Computed values

DFT-LDA gives CdZnS2 (R3m, rhombohedral) a calculated band gap of 1.04 eV. DFT (PBE) predicts that the (11-20) surface of Sn4GeSeTe4 (R3m) (8.8 Å film) has an electron affinity (EA) of 3.99 eV. DFT (PBEsol) gives BaPd2PSb (Cm, monoclinic) an a-axis lattice constant of 6.117 Å, a unit-cell parameter b of 6.134 Å, a lattice constant c of 6.011 Å, a theoretical density of 7.405 g/cm³, an average nearest-neighbor distance of 2.678 Å and an average distance d_avg from Sb to the 5 nearest atoms of 2.716 Å. DFT (PBEsol) predicts that a CsHClF(010) slab (Ima2, orthorhombic) (film 10.3 angstroms in thickness) has a surface energy of 0.12 J m-2. SevenNet-l3i5 (machine-learned potential) predicts that a S-on-N substitution in InN (indium nitride) (1/18 substitution) has a substitution energy E_sub of -0.75 eV. PBE+D3(BJ) gives a P-on-Ge substitution in Si2CGe (P3m1, trigonal) (1/9 substitution) a density of states within about 0.4 eV of the Fermi energy of 0.242 states/eV per atom. rSCAN gives a neutral Mo-on-W antisite (site 1 of 2) in WMoN2 (P3m1) (under -2% of biaxial strain in the (0001) plane, 32-atom cell, from the pure elements) (remark: doubtful: it includes the strain energy of another functional's geometry) a defect formation enthalpy ΔHf of -0.24 eV. HSE06@PBE predicts that a two-dimensional crystal of In2SeS (R3m, rhombohedral) (4-layer stack) has a calculated band gap of 1.31 eV. When Cd0.8Zn0.2Te (alloy, F-43m) is measured, the optical gap is 1.57 eV (300 K, transmission cut-on energy, optical transmission). HSE06@PBE predicts that Cd4ZnTe5 (Imm2) has a calculated smallest valence-to-conduction band gap at the same k-point of 1.361 eV. revTPSS predicts that a neutral S-on-Ta antisite defect in TaMoS3Se (P3m1, trigonal) (24-atom cell, chemical potentials of the pure elements) (remark: doubtful: it includes the strain energy of another functional's geometry) has a defect formation enthalpy ΔHf of 4.57 eV. DFT (PBE) gives Al4AsP3 (P-43m, cubic) a static εr of 10.7. In experiments on PbF2 (phase not stated), the band gap is 5.8 eV (300 K). DFT (PBE) predicts that α-lead fluoride has a calculated widest band gap in the vicinity of the Fermi level of 4.354 eV and a calculated HOMO-LUMO gap of 4.354 eV.